First-principles data

Task: estimate the r2SCAN result for ScMgGaAl in Pmmm.
Answer: quadrupole coupling size (Mg) 2.55 MHz, highest NQR line (Mg) 0.679 MHz, field gradient Vzz (Ga) 5.92 ×10²¹ V/m², field gradient's asymmetry (Ga) 0.82, quadrupole coupling size (Ga) 24.5 MHz and highest NQR line (Ga) 13.5 MHz

Q: What does r2SCAN give for LaEuH5 in I41md?
A: The quadrupole coupling size (Eu) is 19.1 MHz and the highest NQR line (Eu) is 5.21 MHz.